First-principles data

According to PBEsol, a thin (110)-oriented layer of AgSc (thickness t ≈ 10 Å) has an a-axis lattice constant of 3.381 angstrom, a b of 4.782 angstrom, a mean NN distance of 2.829 angstrom and a distance between the outermost atomic planes of 7.257 angstrom.

According to r2SCAN, the (10-10) surface of MgYGa (P-62m) (12.3 Å film) has a D(E) averaged from about 0.2 eV below to about 0.2 eV above EF of 0.624 states/eV per atom.